- Cu6 Ta1 W1 (P4/mmm, no. 123): DFT-PBEsol density of states within about 0.2 eV of the Fermi level 0.569 states/eV per atom
- FeCoPt2B4 (Pm): DFT (LDA) density of states within about 0.2 eV of the Fermi level 0.232 states/eV per atom
- vanadium(IV) sulfide (VS2) (P-3m1, no. 164): vdW-DF-cx density of states within about 0.2 eV of the Fermi level 0.716 states/eV per atom, mean Fermi velocity 3.252 10⁵ m/s
- rock salt carborundum, +1% biaxial strain in the (001) plane: WC density of states within about 0.2 eV of the Fermi level 0.148 states/eV per atom
- VSn2S6 (P-3m1): DFT (LDA) density of states within about 0.2 eV of the Fermi level 0.305 states/eV per atom, spin polarisation near the Fermi level 84.25 %, largest spin moment on one atom 1.393 μB
- VSnSe3S, sheet, -0.8% biaxial strain in its plane: DFT-PBEsol density of states within about 0.2 eV of the Fermi level 0.409 states/eV per atom, spin polarisation near the Fermi level 29.33 %, largest spin moment on one atom 0.519 μB, energy relative to the unstrained cell 1.096 meV/atom, mean in-plane stress, positive in tension -0.577 N/m
- Al1 As1 B1 Sb1 (R3m, no. 160), +0.75% biaxial strain in the (0001) plane: PBE+D3(BJ) density of states within about 0.2 eV of the Fermi level 0.178 states/eV per atom, mean Fermi velocity 3.884 10⁵ m/s, energy relative to the unstrained cell 0.627 meV/atom, mean in-plane stress, positive in tension 0.752 GPa
- GeSiC (P3m1): DFT (r2SCAN) density of states within about 0.2 eV of the Fermi level 0.154 states/eV per atom
- S2 Se2 V1 W1 (P-6m2, no. 187): PBE+D3(BJ) density of states within about 0.2 eV of the Fermi level 0.420 states/eV per atom, spin polarisation near the Fermi level -44.04 %, largest spin moment on one atom 0.646 μB
- ordered Sn0.25Si0.25Ge0.5 (R3m, no. 160), -1% biaxial strain in the (10-10) plane: PW91 density of states within about 0.2 eV of the Fermi level 0.041 states/eV per atom
- La1 Ni3 Pb2 (P6/mmm, no. 191): DFT-PBEsol density of states within about 0.2 eV of the Fermi level 1.123 states/eV per atom
- ThCr2B6 (Immm), -2% uniaxial strain along [001]: DFT-PBEsol density of states within about 0.2 eV of the Fermi level 0.348 states/eV per atom, energy relative to the unstrained cell 6.235 meV/atom, uniaxial stress, positive in tension -10.88 GPa
- Fe2 Ni1 Pt1 (Pmm2, no. 25), -1.5% biaxial strain in the (010) plane: DFT (LDA) density of states within about 0.2 eV of the Fermi level 0.899 states/eV per atom, mean Fermi velocity 2.937 10⁵ m/s, spin polarisation near the Fermi level -24.90 %, largest spin moment on one atom 2.564 μB, energy relative to the unstrained cell 8.258 meV/atom, mean in-plane stress, positive in tension -7.931 GPa
- Cr1 Se2 Ti1 (P-3m1, no. 164), on the lattice of TiMoSe2: DFT-PBE density of states within about 0.2 eV of the Fermi level 0.884 states/eV per atom, mean Fermi velocity 2.508 10⁵ m/s, spin polarisation near the Fermi level -10.60 %, largest spin moment on one atom 2.947 μB
- MgAlCH (P4/mmm, no. 123), +1.5% uniaxial strain along [110], other dimensions held: DFT-PBEsol density of states within about 0.2 eV of the Fermi level 0.112 states/eV per atom, energy relative to the unstrained cell 1.369 meV/atom, uniaxial stress, positive in tension 3.043 GPa
- PtPdSnSi (Pmc21): DFT-PBEsol density of states within about 0.2 eV of the Fermi level 0.243 states/eV per atom